DFT results

According to GGA-PBEsol, Pd<sub>2</sub>Sn<sub>2</sub>Sr (P4/nmm, #129) (remark: without LO-TO splitting) has a maximum zone-center phonon frequency (no LO-TO splitting) of 190 cm^-1.
At the HSE level, As<sub>3</sub>S<sub>4</sub>SbTe<sub>2</sub> (Cm, #8) shows a calculated density of 3.657 g/cm^3, a ⟨d<sub>NN</sub>⟩ of 2.384 angstrom, a lattice constant a of 12.16 angstrom, a b of 7.599 angstrom, a cell length c of 8.062 angstrom and a ∠(a, c) of the conventional cell of 117.2 degrees.